First-principles data

crystal & space group & functional & result \\
\hline
MnGaBrCl4 & C2/m & r2SCAN+U+rVV10 & conduction-band effective mass 0.61 mₑ \\
CsAgPdBr6 & P312 & HSE06 & calculated E_g 1.35 eV \\
YCuMgTe3 & P21/m & r2SCAN+rVV10 & compression modulus 46 GPa \\
Sc2PdAu & P4/mmm & r2SCAN & Fermi-level density of states g(E_F) in the presence of SOC 0.59 per eV per atom \\
LiAg2IrF8 & P2/m & r2SCAN+rVV10 shifted to the HSE06 gap & index of refraction for b-polarized light (589 nm) 0.61; principal refractive index at 589 nm (49° from a) 0.98; index of refraction at 589 nm for light polarized 41° from the c-axis 1.24 \\
LiZnAsS4 & I-4 & HSE06 & calculated E_g 3.12 eV \\
ScSeCl & P42/mmc & r2SCAN+rVV10 & valence-band hole effective mass within the ab plane 0.80 mₑ; c-axis hole mass m_h,c 1.4 mₑ \\
SrF3 & Cmcm & r2SCAN & elastic stiffness constant C44 20.5 GPa; elastic stiffness constant C55 20.2 GPa; elastic stiffness constant C66 27.8 GPa \\